Computed values

Crystal  Space group  Case  Theory  Remark  Result
m-HfO2(001), aminated, with bridging NH2 and bridging OH densities of 3.8 and 3.8 per nm² respectively  -  band of the bend of OH bonded to two Hf (the 2nd highest in wavenumber of 3 such; one mode per cell) at the reacting site after the step N-H* + MoO2Cl2 → N-MoO2Cl* + HCl, 1.1 nm² per periodic cell  DFT (PBEsol)  such values missed their lab check in r2SCAN+rVV10; the product may have lower forms  harmonic frequency 1219 cm⁻¹
third transition state in the aqueous cleavage of the Si-P bond of SiF3-PH2 (a cluster model of phosphorus-doped silicon) by F⁻  -  3 further explicit waters, etchant at 1 mol/L, associative path; at this point: Si-P breaks and 3 H transfers  B3LYP-D4/C-PCM  -  r(Si–P_leaving) 2.425 Å; magnitude of the imaginary vibrational frequency 192 cm⁻¹
reaction Co(CO)4(g) + SiHCl3(g) + H2(g) → CoSi(s) + 4 CO(g) + 3 HCl(g)  -  -  optB88-vdW//rev-vdW-DF2  this method missed its lab check, putting depositions too far uphill  ΔE_rxn (electronic) 3.65 eV; ΔG_rxn (200 °C, each gas at 1 bar) 0.93 eV; ΔG_rxn (300 °C, each gas at 1 bar) 0.41 eV; ΔG_rxn (400 °C, each gas at 1 bar) -0.11 eV
Hf  P63/mmc  Li migration by the vacancy mechanism, on Hf's site, paired with a vacancy of Hf  PBEsol on r²SCAN geometries  the same calculation in r2SCAN missed its lab check on differences between solutes  intrinsic diffusion activation energy (equilibrium vacancies) 3.17 eV; diffusion activation energy at constant vacancy concentration 0.82 eV